{"formula": "reaction MoO(Cp)* → MoO* + (Cp)* on Mo(111)", "xc": "rev-vdW-DF2", "molybdenum-carbon distance in the activated complex (bond being broken) [Å]": 3.08, "transition-state imaginary-mode wavenumber with immobile slab atoms, sign dropped [cm^-1]": 101, "net Bader charge on the adsorbate in the activated complex [e]": -1.28, "change in forward activation energy on including zero-point energy [eV]": -0.01}